DFT results

HZO (space group #7), La atom occupying a Hf lattice site neighboring a La atom occupying a Zr lattice site, an ordered alloy
functional: DFT-HSE06
net spin moment (charge 0): 0 μB
net spin moment (charge -2): 0 μB

m-hafnia, F atom occupying an O lattice site neighboring interstitial H
functional: DFT-HSE06
net spin moment (charge +2): 0 μB
net spin moment (charge 0): 0 μB
net spin moment (charge -2): 0 μB

4H-silicon carbide, B atom occupying a Si lattice site neighboring a C vacancy defect
functional: DFT-HSE06
net spin moment (charge +1): 0 μB
net spin moment (charge 0): 1 μB
net spin moment (charge -1): 0 μB

baddeleyite (zirconium dioxide), Sc atom occupying a Zr lattice site neighboring an O vacancy defect
functional: DFT-HSE06
net spin moment (charge +2): 1 μB
net spin moment (charge +1): 0 μB
net spin moment (charge 0): 1 μB
net spin moment (charge -1): 0 μB

alpha-aluminum oxide, C atom occupying an Al lattice site neighboring the O self-interstitial
functional: DFT-HSE06
net spin moment (charge +2): 1 μB
net spin moment (charge +1): 0 μB
net spin moment (charge -1): 0 μB
net spin moment (charge -3): 0 μB

gallium nitride, Mn atom occupying a Ga lattice site neighboring interstitial Li
functional: DFT-HSE06
net spin moment (charge +2): 3 μB
net spin moment (charge +1): 4 μB
net spin moment (charge 0): 5 μB